We ran r²SCAN on an O atom (bonded to 1 Ga and 2 Zn; 3.09 Å from the defect) at an O vacancy (charge 0; the missing O was bonded to 1 Ga and 3 Zn; nearest metals Ga at 1.4 Å, Zn at 1.6 Å, Zn at 2.2 Å, Zn at 2.3 Å and Zn at 3.2 Å) in amorphous Ga-Zn-O with Ga:Zn = 1:2 (remark: not checked against measurements; a learned potential made the glass; with the core hole its sign may differ) and found that its initial-state O 1s binding-energy shift (relative to its element's mean in the defect-free film) is -0.87 eV and its initial-state O 1s binding-energy shift (relative to the same atom without the defect) is -0.10 eV.

When an O atom (bonded to 3 In; to 3 In and 1 Zn without the defect; 3.37 Å from the defect) at an O vacancy with one H 3.6 Å away (charge -1; as H on metal; the missing O was bonded to 1 In, 2 Ga and 1 Zn; the metals nearest to the vacant site are Ga at 1.3 Å, In at 1.7 Å, Zn at 2.7 Å, Ga at 3.1 Å and Zn at 3.3 Å) in amorphous In-Ga-Zn-O (In:Ga:Zn = 2:1:3) is calculated with r²SCAN (remark: not checked against measurements; a learned potential made the glass; metals trap two of the electrons, and in HSE06 such forms are almost never as stable as charge +1; without the cell's charged background, about 0.2 eV higher per unit of positive charge; with the core hole its sign may differ), the initial-state O 1s binding-energy shift (relative to its element's mean in the defect-free film) is -0.28 eV and the initial-state O 1s binding-energy shift (relative to the same atom without the defect) is -0.15 eV.

When an O atom (bonded to 2 In and 2 Ga; 2.86 Å from the defect) at interstitial H (charge +1; as a hydroxyl; nearest metals Ga at 2.5 Å, Ga at 2.5 Å, Ga at 3.3 Å, Zn at 3.4 Å and Ga at 3.5 Å) in amorphous In-Ga-Zn-O (In:Ga:Zn = 1:3:2) is calculated with r²SCAN (remark: not checked against measurements; a learned potential made the glass; without the cell's charged background, about 0.2 eV higher per unit of positive charge; with the core hole its sign may differ), the initial-state O 1s binding-energy shift (relative to its element's mean in the defect-free film) is 0.40 eV and the initial-state O 1s binding-energy shift (relative to the same atom without the defect) is -0.07 eV.

We ran r²SCAN on an O atom (bonded to 3 Ga; 2.24 Å from the defect) at an O vacancy holding one H (charge +1; as H on metal; the missing O was bonded to 1 In and 2 Ga; nearest metals Ga at 1.6 Å, In at 2.5 Å, Ga at 2.8 Å, Ga at 2.8 Å and In at 3.2 Å) in amorphous In-Ga-Zn-O (In:Ga:Zn = 2:3:1) (remark: not checked against measurements; a learned potential made the glass; includes a lasting rearrangement of the glass; without the cell's charged background, about 0.2 eV higher per unit of positive charge; with the core hole its sign may differ) and found that its initial-state O 1s binding-energy shift (relative to its element's mean in the defect-free film) is 0.62 eV and its initial-state O 1s binding-energy shift (relative to the same atom without the defect) is 0.43 eV.